DFT results

Within DFT-HSE06, orthorhombic Eu₂BiSb₂ in Immm is found to have a theoretical bandgap of 0.0 eV.